First-principles data

SiO₂ (amorphous, OH surface density 4.1/nm²), etch step (*O)2SiF2 + H(g) → (*O)SiHF2 + *O• (H• breaking the Si-O back bond, from the Si side; once the site has reacted with 1 HF), at a site with one Si that starts bonded to F at 1.57, F at 1.58, O at 1.60 and O at 1.61 Å, whose 1.61 Å bond breaks, 1.45 nm² cell by r2SCAN+rVV10 (remark: its electronic state is in doubt; one patch of a glass that a learned potential made; one site of one small amorphous model; other bonds change too; the surface is metastable, as it has a lower form) => r(Si–H) (newly formed bond, product) 1.46 Å